DFT results

r²SCAN predicts that orthorhombic WNi2Ir in #31 has a mass density of 16.20 g/cm^3, an E_coh per atom of 6.31 eV per atom and a N(E_F) of 0.495 per eV per atom.
r2SCAN+rVV10 predicts that rhombohedral LuBiSe3 in #160 has a mass density of 7.41 g/cm^3, a decomposition energy (negative if stable) of 36 meV per atom and an E_coh per atom of 4.26 eV per atom.
r²SCAN gives monoclinic CsTlAl2O4 in #5 a mass density of 5.70 g/cm^3, a decomposition energy (negative if stable) of 3 meV per atom and an E_coh per atom of 5.21 eV per atom.
r2SCAN+rVV10 predicts that NaNbV2O8 in P21/m has an atomic volume of 13 Å3/atom.
r²SCAN gives NaGaO2 in R-3m a net magnetic moment μ of 0.0 μ_B/atom.
r2SCAN+U gives LaFeIrO6 in P312 a maximum local magnetic moment of 3.93 Bohr magnetons, a μ_0M of 0.00 T and a ferromagnetic stabilization energy relative to the lowest competing magnetic order of -76 meV per magnetic atom.
r²SCAN gives La4Mg3FeNi16 in P-43m a net magnetic moment μ of 0.3 μ_B/atom.
r2SCAN+U+rVV10 predicts that rhombohedral MgMnCl4 in #166 has a mass density of 2.72 g/cm^3 and a decomposition energy (negative if stable) of 1 meV per atom.
PBE gives rock-salt SnSe a net magnetic moment μ of 0.0 μ_B/atom.
HSE06 predicts that BaPb3O3Cl2 in P1 has an atomic volume of 28 Å3/atom.
r²SCAN gives orthorhombic Ta5O8Cl7 in #65 a mass density of 2.86 g/cm^3, a decomposition energy (negative if stable) of 27 meV per atom and an E_coh per atom of 5.99 eV per atom.
Experimentally, CoO (Fm-3m) has an ordered moment of 3.8 μB (for Co, bulk). PBE+U gives rock-salt CoO a maximum local magnetic moment of 2.55 Bohr magnetons, a μ_0M of 0.00 T and a ferromagnetic stabilization energy relative to the lowest competing magnetic order of -86 meV per magnetic atom.
r²SCAN gives MgNiN in P4/mmm a net magnetic moment μ of 0.0 μ_B/atom.
HSE06 predicts that tetragonal Ti2RhIrBi2 in #115 has a calculated minimum direct band gap of 1.47 eV.
r²SCAN gives hexagonal MoFeP2 in #194 (spin polarization neglected) a mass density of 6.80 g/cm^3, an E_coh per atom of 4.74 eV per atom and a N(E_F) of 0.59 per eV per atom.
r2SCAN+U predicts that trigonal LiV2F6 in #150 has a formation enthalpy of -3.2 eV per atom.
a study of an altermagnet's splitting in HSE06 (with r2SCAN+U+rVV10's k-mesh correction) predicts that orthorhombic ZnMn2Cl6 in #58 has a mean AM spin splitting at the HSE06 level of 0.088 eV.
HSE06 predicts that MgIn2Te4 in I-4 has a calculated minimum direct band gap of 1.85 eV.
r²SCAN gives La2ThO5 in R-3m an electronic part of the relative permittivity at the r²SCAN level of 4.47.
PBE force theorem predicts that cubic Fe3Rh in #225 (transition: Curie) has a Curie–Weiss temperature from the magnetic force theorem of 1757 K, a magnon bandwidth W (force theorem) of 609 meV and a magnon stiffness calculated with the force theorem of 425 meV Å².
r²SCAN predicts that monoclinic BaAlF5 in #4 has a formation enthalpy of -4.1 eV per atom.
r²SCAN predicts that monoclinic CoPdP6 in #12 has a mass density of 4.69 g/cm^3, a decomposition energy (negative if stable) of 72 meV per atom, an E_coh per atom of 4.01 eV per atom and a N(E_F) of 0.43 per eV per atom.
r²SCAN predicts that monoclinic NiFeVO5 in #15 has a calculated minimum direct band gap of 1.20 eV.
r²SCAN gives Sr4FeIrO8 in Cmmm a mass density of 6.24 g/cm^3, an E_coh per atom of 5.34 eV per atom and a N(E_F) of 0.39 per eV per atom.
r²SCAN gives tetragonal LaNi2ZnSi in #107 a compression modulus of 99 GPa.
r2SCAN+rVV10 gives rhombohedral Rb3MoBr6 in #167 a net magnetic moment μ of 0.0 μ_B/atom.
DD-RSH-CAM with spin-orbit coupling gives hexagonal Cs2KAs in #194 a calculated E_gap of 1.0 eV.
PBE gives Cs6Na2Te in Fm-3m a mass density of 2.04 g/cm^3, a decomposition energy (negative if stable) of 56 meV per atom, an E_coh per atom of 1.28 eV per atom and a N(E_F) of 0.66 per eV per atom.
r²SCAN gives rhombohedral HoGa3 in #166 a compression modulus of 78 GPa.
r²SCAN predicts that orthorhombic Pt2ZnP in #31 has an atomic volume of 15 Å3/atom.
PBEsol gives NaBO2 in P21/c a net magnetic moment μ of 0.0 μ_B/atom.
HSE06 predicts that Cs2ZnSiS4 in C2 has a calculated minimum direct band gap of 4.67 eV.